DFT results

HISS predicts that a hydrogen interstitial paired with an arsenic dopant on a silicon site in quartz (SiO₂) in P3₂21, trigonal (spin magnetic moments of 0 and 1 μB in charge states 0 and -1, respectively) (remark: it has rearranged away from the named sites; one charge is never the lowest (negative U); such values missed their lab check) has a Franck–Condon energy E_FC in final charge state 0, from the ground-state geometry of initial charge state -1 of 3.04 eV.

r2SCAN predicts that a rhenium dopant on a silicon site in beta-Si₃N₄ in P6₃/m, hexagonal (spin magnetic moments of 2 and 1 μB in charge states +1 and 0, respectively) (remark: such values missed their lab check) has a Franck–Condon energy E_FC in final charge state +1, from the ground-state geometry of initial charge state 0 of 0.61 eV, a S (q = +1, from the q = 0 geometry) of 14, an effective phonon energy ħΩ in charge state +1, along the +1/0 configuration coordinate of 33 meV, a Franck–Condon energy E_FC in final charge state 0, from the ground-state geometry of initial charge state +1 of 0.60 eV, a S (q = 0, from the q = +1 geometry) of 13 and an effective phonon energy ħΩ in charge state 0, along the +1/0 configuration coordinate of 33 meV.

HISS predicts that a sodium dopant on a hafnium site in monoclinic HfO₂ (spin state with total moment 1 μB for defect charge 0 and 0 μB for defect charge -1, metastable form of the defect at charge 0) (remark: such values missed their lab check) has a Franck–Condon energy E_FC in final charge state 0, from the ground-state geometry of initial charge state -1 of 1.55 eV, a S (q = 0, from the q = -1 geometry) of 45, an effective phonon energy ħΩ in charge state 0, along the 0/-1 configuration coordinate of 30 meV, a Franck–Condon energy E_FC in final charge state -1, from the ground-state geometry of initial charge state 0 of 1.59 eV, a S (q = -1, from the q = 0 geometry) of 42 and an effective phonon energy ħΩ in charge state -1, along the 0/-1 configuration coordinate of 34 meV.

DD-r²SCAN gives interstitial Au in 4H-SiC in P63mc (net spin 1 μB at charge 0 and 0 μB at charge -1, in a metastable form at charge 0) (remark: one charge is never the lowest (negative U); such values missed their lab check) a Franck–Condon energy E_FC in final charge state 0, from the ground-state geometry of initial charge state -1 of 0.49 eV, a S (q = 0, from the q = -1 geometry) of 12, an effective phonon energy ħΩ in charge state 0, along the 0/-1 configuration coordinate of 35 meV, a Franck–Condon energy E_FC in final charge state -1, from the ground-state geometry of initial charge state 0 of 0.47 eV, a S (q = -1, from the q = 0 geometry) of 11 and an effective phonon energy ħΩ in charge state -1, along the 0/-1 configuration coordinate of 37 meV.

DD-r²SCAN predicts that a zinc-vacancy complex in Si (spin magnetic moments of 0 and 1 μB in charge states 0 and -1, respectively) (remark: it has rearranged away from the named sites; such values missed their lab check) has a Franck–Condon energy E_FC in final charge state 0, from the ground-state geometry of initial charge state -1 of 0.04 eV, a S (q = 0, from the q = -1 geometry) of 1.8, an effective phonon energy ħΩ in charge state 0, along the 0/-1 configuration coordinate of 22 meV, a Franck–Condon energy E_FC in final charge state -1, from the ground-state geometry of initial charge state 0 of 0.04 eV, a S (q = -1, from the q = 0 geometry) of 1.7 and an effective phonon energy ħΩ in charge state -1, along the 0/-1 configuration coordinate of 21 meV.

HISS gives a nitrogen antisite on the gallium site in GaN (spin state with total moment 0 μB for defect charge 0 and 1 μB for defect charge -1, metastable form of the defect at charge 0) (remark: such values missed their lab check) a Franck–Condon energy E_FC in final charge state 0, from the ground-state geometry of initial charge state -1 of 0.99 eV, a S (q = 0, from the q = -1 geometry) of 24, an effective phonon energy ħΩ in charge state 0, along the 0/-1 configuration coordinate of 37 meV, a Franck–Condon energy E_FC in final charge state -1, from the ground-state geometry of initial charge state 0 of 0.79 eV, a S (q = -1, from the q = 0 geometry) of 22 and an effective phonon energy ħΩ in charge state -1, along the 0/-1 configuration coordinate of 31 meV.